Computed values

Calculations on the reaction SiF3N(CH3)2* → SiF2N(CH3)2* + F* on Si-terminated tetragonal MoSi2(112) with rev-vdW-DF2 (remark: not checked against measurements) yield an energy of reaction with all species adsorbed separately of -1.07 eV. Calculations on the reaction Me-amd* + O* → CH3NC(CH3)NCH2* + OH* on Ru(0001) (Me-amd: N,N'-dimethylacetamidinate) with rev-vdW-DF2 (remark: not checked against measurements) yield an energy of reaction with all species adsorbed separately of 0.31 eV. With r²SCAN+rVV10, we obtain for the reaction [C2H3O2]* + MoO2Cl2 → Cl* + [C2H3O2]MoO2Cl* at a full inhibitor layer of acetic acid (bound by AcOH → C2H3O2* + ½ H2; 7.4 per nm²) on bare (110) face of tungsten (A = 1.48 nm² per cell) (remark: not checked against measurements) a ΔE$_{rxn}$ (separated reactants → adsorbed products) of 0.49 eV. Calculations on the reaction N-H* + N-SiH2(NEt2)* → (N)2SiH2* + HNEt2 (later ligand exchange; following N-H* + SiH2(NEt2)2 → N-SiH2(NEt2)* + HNEt2; the grafted Si is bonded to one NH of the surface) on β-Si$_3$N$_4$(0001) with mixed NH$_2$ (6.0 per nm²) and NH (6.0 per nm²) termination (A = 1.50 nm² per surface cell) with ωB97M-V//r²SCAN+rVV10 with a CCSD(T) cluster correction (remark: not checked against measurements) yield an overall reaction energy, products separated of 0.66 eV, an E$_{rxn}$, adsorbed final state, no desorption of 0.24 eV and an E$_{des}$ of the gaseous product of 0.42 eV. With r²SCAN+rVV10, we obtain for the reaction Se-Se + HF → Se-F + H-Se of one molecule with one Se-Se bond in amorphous phase of GeSe$_2$ (mean from a sample of 2 typical bonds) (remark: this method missed its lab check on reaction energies; a learned potential made the glass; many such bonds gave no path; at some sites the attacked bond doesn't fully break) an energy of reaction from the separated gas molecule and glass, negative when energetically favored of 1.40 eV. With r²SCAN+rVV10//rev-vdW-DF2, we obtain for the elementary step CH$_3$CCCCH$_3$* + O* → CH$_3$CCCCH$_2$* + OH* on Mo(110) (remark: not checked against measurements) an energy of reaction with all species adsorbed separately of 1.02 eV. Calculations on the etch step (*Si)SiCl3 + *Ge-Cl → *Si-*Ge + SiCl4(g), where the two that stay were already bonded before the step (SiCl4 leaving, with a neighbour's Cl; once the site has reacted with 2 HCl) on Si$_{0.5}$Ge$_{0.5}$(100)-2×1 capped with one Cl per dimer atom (surface area of 1.22 nm² per cell) with HSE06-D3(BJ)//r²SCAN+rVV10 (remark: not checked against measurements; includes the strain of a crowded layer; one random arrangement of the alloy) yield an energy of reaction to the adsorbed products, desorption energy not included of 0.38 eV. Calculations on the reaction O-H* + MoCl5 → O-MoCl4* + HCl at a full inhibitor layer of butylphosphonic acid (bound by BuPO3H2 + OH* → PC4H10O3* + H2O; 4.5 per nm²), less one molecule per cell, on hydroxylated monoclinic ZrO2(-111), with 4.5 bridging OH per nm² (1.33 nm² cell) with r²SCAN+rVV10 (remark: not checked against measurements; a surface atom is drawn up, over an unknown barrier; other bonds change too; the reference layer relaxed to a lower form) yield a ΔE$_{rxn}$ (separated reactants → adsorbed products) of -1.47 eV. With optB88-vdW//rev-vdW-DF2, we obtain for the surface reaction AlHI_ads → AlH_ads + I_ads on RhAl(110), Al/Rh termination (remark: this method puts whole depositions too far uphill; a bond is so stretched that an adsorbate may be little more than its pieces) an energy of reaction with all species adsorbed separately of -0.09 eV. Calculations on Si$_2$H$_6$* → 2 SiH$_3$* on Si-precovered Rh(111) (9.9 Si/nm²) (in-plane cell area 1.01 nm²) with r²SCAN+rVV10//rev-vdW-DF2 (remark: not checked against measurements; the slab's lower magnetic state isn't used) yield an energy of reaction with all species adsorbed separately of -1.63 eV. With optB88-vdW//r²SCAN+rVV10, we obtain for the reaction [CHO2]* + Ru(EtCp)2 → EtCp* + [CHO2]Ru(EtCp) (Ru(EtCp)2 = bis(ethylcyclopentadienyl)ruthenium) at a full inhibitor layer of HCOOH (bound by HCOOH + OH* → CHO2* + H2O; 1.4 per nm²), less one molecule per cell, on methylated a-SiO$_2$ slab modeling SiOCH, bearing 2.8 Si-CH$_3$ groups and 1.4 OH groups per nm² (A = 1.45 nm² per cell) (remark: not checked against measurements; one patch of a glass that a learned potential made; the slab may have a lower form) a ΔE$_{rxn}$ (separated reactants → adsorbed products) of 1.38 eV and a net reaction energy with reactants and products at infinite separation of 2.72 eV. With r²SCAN+rVV10//rev-vdW-DF2, we obtain for the reaction CH2CCH* → CH2* + CHC* on Si-terminated IrSi(011) (axes b < a < c) (remark: not checked against measurements) an energy of reaction with all species adsorbed separately of 0.36 eV. Calculations on CH$_3$I* → CH$_3$* + I* on the Si-terminated TaSi$_2$(10$\bar{1}$2) surface with RPBE//rev-vdW-DF2 (remark: not checked against measurements; the surface itself rearranges) yield an energy of reaction with all species adsorbed separately of -1.29 eV. Calculations on the reaction Co(CH3CH(CH2)NC(CH3)NCH(CH3)CH3)(iPr-amd)* → Co(iPr-amd)* + CH3CH(CH2)NC(CH3)NCH(CH3)CH3* on Co(0001) (iPr-amd: N,N'-diisopropylacetamidinate) with rev-vdW-DF2 (remark: this method puts whole depositions too far uphill) yield an energy of reaction with all species adsorbed separately of -0.18 eV. Calculations on SiCl$_3$F* → SiCl$_2$F* + Cl* on C49 TiSi$_2$(021) (Si-terminated, a < c < b setting) with rev-vdW-DF2 (remark: not checked against measurements) yield an energy of reaction with all species adsorbed separately of -1.14 eV. Calculations on BH$_2$Cl(ads) → BHCl(ads) + H(ads) on the Ni(111) surface with optB88-vdW//rev-vdW-DF2 (remark: not checked against measurements) yield an energy of reaction with all species adsorbed separately of -0.24 eV. Calculations on the reaction Ta(CH3)2Cl* → Ta(CH3)2* + Cl* on Al-terminated Al3Ta(110) with optB88-vdW//rev-vdW-DF2 (remark: this method puts whole depositions too far uphill) yield an energy of reaction with all species adsorbed separately of 0.20 eV. Calculations on SiH$_2$OC(CH$_3$)(CHC(CH$_3$)(O))* → SiHOC(CH$_3$)(CHC(CH$_3$)(O))* + H* on Cu(111) with rev-vdW-DF2 (remark: not checked against measurements) yield an energy of reaction with all species adsorbed separately of 0.07 eV. Calculations on the reaction O-H* + MoO2Cl2 → O-MoO2Cl* + HCl at a full inhibitor layer of acetic acid (bound by AcOH + OH* → C2H3O2* + H2O; 3.4 per nm²) on a-WO$_3$ with 4.1 OH/nm² (W native oxide model) (A = 1.46 nm² per cell) with rev-vdW-DF2//r²SCAN+rVV10 (remark: not checked against measurements; one patch of a glass that a learned potential made) yield a ΔE$_{rxn}$ (separated reactants → adsorbed products) of 0.23 eV and a net reaction energy with reactants and products at infinite separation of 0.62 eV. Calculations on the reaction [C2H5O]* + HfCl4 → Cl* + [C2H5O]HfCl3 at a full inhibitor layer of ethanol (bound by EtOH + OH* → C2H5O* + H2O; 5.4 per nm²), less one molecule per cell, on OH-terminated amorphous Al$_2$O$_3$ (7.2 OH nm⁻²) (A = 1.11 nm² per cell) with r²SCAN+rVV10 (remark: not checked against measurements; one patch of a glass that a learned potential made; the slab has a lower form) yield a net reaction energy with reactants and products at infinite separation of 0.19 eV. With rev-vdW-DF2//r²SCAN+rVV10, we obtain for the etch step (*Ge)(*Si)SiF2 → the surface without it + SiF2(g) (SiF2 leaving; once the site has reacted with 1 F2; Ge in place of one of the site's Si neighbours) on Si(100)-(2×1):F with one F on each dimer atom (surface area of 1.18 nm² per cell) (remark: r2SCAN+rVV10 missed its lab check on desorption) a ΔE$_{rxn}$ including desorption of the products of 2.43 eV and a desorption energy (E$_{des}$) of the gas-phase product of 0.34 eV. With RPBE//rev-vdW-DF2, we obtain for the reaction Ta(N(CH3)2)2* → Ta(CH3NCH2)(N(CH3)2)* + H* on N-terminated ε-TaN(10-11) (remark: this method puts whole depositions too far uphill) an energy of reaction with all species adsorbed separately of -0.63 eV. With rev-vdW-DF2, we obtain for the elementary step B2* → 2 B* on NiAl(110) with mixed Al/Ni termination (remark: not checked against measurements; the surface itself rearranges) an energy of reaction with all species adsorbed separately of 0.02 eV. With rev-vdW-DF2, we obtain for the reaction Al(C2H5)(Cp)* → Al(C2H5)* + (Cp)* on Al-terminated γ-TiAl(110) (remark: this method puts whole depositions too far uphill) an energy of reaction with all species adsorbed separately of -0.21 eV.